DFT results

DFT-r2SCAN run on hexagonal O₃W (P6₃/mcm, #193), neutral W vacancy, supercell of 24 atoms finished: net spin moment of the cell = 4 μB, largest spin moment on one atom = 0.806 μB
optPBE-vdW run on Y3Sc3RhSi2 (P-62m) finished: formation energy = -0.68 eV per atom
B3LYP run on Sn4SeS3C4N4F4 (Pm) (remark: doubtful: it includes the strain energy of another functional's geometry) finished: energy of mixing from SnSCNF and SnSeCNF in the Pnma structure = 0.039 meV/atom
DFT-PBEsol run on intermetallic CaYPd₆ (P-6m2, #187), neutral Ca-on-Y antisite, relative to the pure elements, supercell of 48 atoms finished: formation energy = 1.61 eV
r2SCAN+rVV10 run on BiSbSnTe₄ (P2/m, #10), 2D sheet, 1 monolayer finished: mean electron effective mass = 0.12 electron masses
rVV10 run on RuI3 (P63/mcm) (remark: doubtful: the cell's symmetry or starting geometry may have kept it from a lower structure) finished: density of states within about 0.4 eV of the Fermi level = 0.936 states/eV per atom
DFT-r2SCAN run on (11-20) intermetallic Ru₂CoNi₃ surface (P3m1, #156), t_film = 3.9 Å (remark: doubtful) finished: work function = 4.30 eV
DFT-r2SCAN run on Sn2Si5 (C2/m) finished: lattice constant a = 17.72 Å, lattice constant b = 4.072 Å, lattice constant c = 9.990 Å
DFT-PBEsol run on YCu2BiO2Se2 (P4mm), Zr substituting for Y, 1 in 4 finished: substitution energy = 1.98 eV
PBEsol+DMFT run on potassium manganese chloride KMnCl₃ (P4/mbm, #127), (100) face, t_film = 10.3 Å (remark: not the ground state) finished: theoretical band gap = 4.56 eV
DFT-r2SCAN run on Ge₂Lu₂O₇ (C2/m, #12), substitutional N on the O site (site 3 of 3), 1 out of 21 finished: theoretical gap between filled and empty levels = 1.821 eV
DFT-PBEsol run on barium strontium bismuth fluoride BaSrBiF₂ (I4mm, #107) finished: lattice constant a = 4.132 Å, lattice constant c = 14.82 Å